Hf$_{5}$Fe$_{4}$Cu (space group P4/mmm, #123), (101) surface, film 9.1 angstroms in thickness by DFT (PBEsol) → density of states within about 0.2 eV of the Fermi level 0.810 states/eV per atom
PtPdRb2O4 (010) surface (space group No. 38), 12.1 Å slab by r2SCAN meta-GGA → density of states within about 0.2 eV of the Fermi level 0.736 states/eV per atom
La$_{2}$NiAu$_{2}$ (space group C2/m, #12), (010) surface, film 4.0 angstroms in thickness by HSE06 hybrid DFT → density of states within about 0.2 eV of the Fermi level 0.572 states/eV per atom
Zr6Mn7 (space group R-3m), (10-11) surface, 4.2 Å film by DFT (PBEsol) → density of states within about 0.2 eV of the Fermi level 1.429 states/eV per atom
MnRh5In4 (space group P4/mmm) by r2SCAN meta-GGA → density of states within about 0.2 eV of the Fermi level 0.315 states/eV per atom, spin polarisation near the Fermi level 8.95 %, largest spin moment on one atom 4.117 μB
Hf$_{2}$Si (space group I4/mcm, #140), (100) surface, film 13.0 angstroms in thickness by r2SCAN meta-GGA → density of states within about 0.2 eV of the Fermi level 0.556 states/eV per atom
TiNbCAs (space group P-3m1, #164) by DFT (PBEsol) → density of states within about 0.2 eV of the Fermi level 0.236 states/eV per atom, shear modulus (Hill average) 137.7 GPa, Young's modulus (Hill average) 337.1 GPa, elastic constant C11 349.0 GPa, elastic constant C12 108.6 GPa, elastic constant C13 141.2 GPa
SrZrPt$_{2}$, (110) slab, around 10 Å in thickness, indices relative to the ordered structure's axes, outermost Sr exchanged for La by r2SCAN meta-GGA → density of states within about 0.2 eV of the Fermi level 0.512 states/eV per atom
V$_{2}$NAs (space group P6$_{3}$/mmc, #194), (11-20) surface, film 4.6 angstroms in thickness by HSE06 hybrid DFT → density of states within about 0.2 eV of the Fermi level 0.267 states/eV per atom
SrIrSi (space group P4/nmm) by HSEsol → density of states within about 0.2 eV of the Fermi level 0.406 states/eV per atom
Sr$_{4}$RhAg$_{2}$, (110) slab, around 13 Å in thickness, indices relative to the ordered structure's axes, outermost Sr exchanged for Na by HSE06 hybrid DFT → density of states within about 0.2 eV of the Fermi level 0.517 states/eV per atom
RuCo$_{2}$Ni$_{2}$Al$_{5}$ (space group Cm, #8), (11-20) surface, film 4.1 angstroms in thickness by DFT (PBEsol) → density of states within about 0.2 eV of the Fermi level 0.851 states/eV per atom, spin polarisation near the Fermi level -6.02 %, largest spin moment on one atom 0.207 μB
Ti$_{2}$Bi (space group I4/mmm, #139), (100) surface, film 6.1 angstroms in thickness by r2SCAN+SOC → density of states within about 0.2 eV of the Fermi level 1.442 states/eV per atom
ZrCoGe (space group P4/nmm), (100) surface, 13.3 Å film by r2SCAN meta-GGA → density of states within about 0.2 eV of the Fermi level 0.688 states/eV per atom
Y$_{2}$CoAl$_{4}$Ge$_{2}$ (space group I4/mmm, #139), (001) surface, film 9.7 angstroms in thickness by DFT (PBEsol) → density of states within about 0.2 eV of the Fermi level 0.618 states/eV per atom
Pd$_{8}$Au$_{2}$Te (space group C2/m, #12), (110) surface, film 3.9 angstroms in thickness by r2SCAN+SOC → density of states within about 0.2 eV of the Fermi level 1.020 states/eV per atom
KSr$_{2}$RuO$_{5}$ (space group Immm, #71), (010) surface, film 6.1 angstroms in thickness by DFT (PBEsol) (remark: not the ground state) → density of states within about 0.2 eV of the Fermi level 0.453 states/eV per atom, spin polarisation near the Fermi level 20.04 %, largest spin moment on one atom 1.219 μB
La2WMoC3 (space group Cm), (010) surface, 8.5 Å film by r2SCAN meta-GGA → density of states within about 0.2 eV of the Fermi level 0.468 states/eV per atom
Sc$_{4}$HfN$_{5}$ (space group Immm, #71), (010) surface, film 8.9 angstroms in thickness by GAM → density of states within about 0.2 eV of the Fermi level 0.151 states/eV per atom
AuSb (space group Fm-3m, #225) by HSE06 hybrid DFT → density of states within about 0.2 eV of the Fermi level 0.422 states/eV per atom, mean Fermi velocity 14.38 10⁵ m/s
LaY$_{4}$Au$_{5}$, (110) slab, ≈10 Å thick, Au → Ag substitution at the outermost Au sites by DFT (PBEsol) (remark: doubtful) → density of states within about 0.2 eV of the Fermi level 0.952 states/eV per atom
SrLa$_{4}$Ag$_{5}$, (110) slab, ≈8 Å thick, Ag → Cd substitution at the outermost Ag sites by HSE06 hybrid DFT → density of states within about 0.2 eV of the Fermi level 0.970 states/eV per atom
V$_{7}$W$_{6}$ (space group R-3m, #166), (10-11) surface, film 4.2 angstroms in thickness by SG4 → density of states within about 0.2 eV of the Fermi level 1.577 states/eV per atom
MnCo$_{3}$ (space group I4/mmm, #139), (100) surface, film 8.6 angstroms in thickness by r2SCAN meta-GGA → density of states within about 0.2 eV of the Fermi level 0.725 states/eV per atom, spin polarisation near the Fermi level -47.22 %, largest spin moment on one atom 3.874 μB
Nb2TiMoC4 (space group I-4m2), (100) surface, 11.0 Å film by SOGGA → density of states within about 0.2 eV of the Fermi level 0.425 states/eV per atom
Rh$_{5}$Ge$_{3}$ (space group Pbam, #55), (100) surface, film 10.8 angstroms in thickness by r2SCAN meta-GGA → density of states within about 0.2 eV of the Fermi level 0.633 states/eV per atom
V$_{2}$CAs$_{2}$ (space group R-3m, #166), 2D form, number of layers: 2 by DFT-LDA → density of states within about 0.2 eV of the Fermi level 0.699 states/eV per atom
Fe$_{2}$Co$_{5}$Ge (space group Pbam, #55), (100) surface, film 4.9 angstroms in thickness by DFT (PBEsol) → density of states within about 0.2 eV of the Fermi level 1.115 states/eV per atom, spin polarisation near the Fermi level -41.13 %, largest spin moment on one atom 2.909 μB
CaSc$_{4}$Zn$_{5}$ (space group P4/mmm, #123), (110) surface, film 9.5 angstroms in thickness by r2SCAN meta-GGA → density of states within about 0.2 eV of the Fermi level 0.897 states/eV per atom
Pt$_{2}$Ag$_{3}$ (space group I4/mmm, #139) by DFT (PBEsol) → density of states within about 0.2 eV of the Fermi level 0.497 states/eV per atom
BaCu$_{2}$In (space group R-3m, #166) by r2SCAN+SOC → density of states within about 0.2 eV of the Fermi level 0.539 states/eV per atom, mean Fermi velocity 5.501 10⁵ m/s
Pt2AuGa2 (space group P4/mbm), (100) surface, 11.1 Å film by MS-B86bl → density of states within about 0.2 eV of the Fermi level 0.291 states/eV per atom